| formula | case | method | remark | result |
|---|---|---|---|---|
| (2×1)-O/W(110) with 1/2 ML of O at 3-fold sites | reaction aniline → C6H6N* + H* (by C-H scission, on the surface's metal atoms), 1.13 nm² slab cell, gas phase at 10 Pa | transition-state theory on r2SCAN+rVV10 | this method missed its lab check on sticking probabilities | Arrhenius activation energy for reaction from the adsorbed state (250 °C) 0.91 eV; lg(A/s⁻¹) for the forward reaction of the adsorbed reactant, T = 250 °C 12.6; log10 of the first-order rate constant for reaction of the adsorbed species, in s⁻¹, at 250 °C 3.8; log10 of the reverse rate constant in s⁻¹ at 250 °C 8.5; base-10 logarithm of the reactive sticking coefficient, 250 °C -2.4 |
| OH-terminated amorphous SiO$_{2}$ (4.1 OH nm⁻²) | reaction O-H* + Hf(OiPr)4 → O-Hf(OiPr)3* + iPrOH (Hf(OiPr)4 = tetraisopropoxohafnium) at a full inhibitor layer of bis(dimethylamino)dimethylsilane (bound by SiMe2(NMe2)2 + H* → SiC4H12N* + C2H7N; 2.1 per nm²), less one molecule per cell,, A = 1.45 nm² per cell | optB88-vdW//r2SCAN+rVV10 | not checked against measurements; one patch of a glass that a learned potential made; the reference layer relaxed to a lower form; the separated products may be too high; the slab has a lower form | ΔE$_{rxn}$ (separated reactants → separated products) -1.15 eV |